Calculations on tetragonal YBiO4 in I4_1/amd, tetragonal with MACE-MPA-0 (machine-learned potential) (remark: doubtful: the cell is unstable against strain in DFT) yield a bulk modulus of 98 GPa.
Calculations on C6H9InF3NO in P21/c with SevenNet-l3i5+D3(BJ) (machine-learned potential) (remark: doubtful: the cell is unstable against strain in DFT) yield a bulk modulus of 17 GPa.